6H-SiC, relaxed from P63mc by MEAM (force field) => energy relative to the R3m structure -1.14 meV/atom